BEEF-vdW on rev-vdW-DF2 geometries predicts that an ordered monolayer of the alkyne C20H38 (R-C≡CH → RCC* + ½ H2, R = octadecyl) on pristine (100) facet of Cu (5.26 molecules per nm², 2 per cell) (remark: this kind of calculation missed its lab check; such changes were mostly too negative) has a WF shift vs. uncoated substrate of -1.90 eV.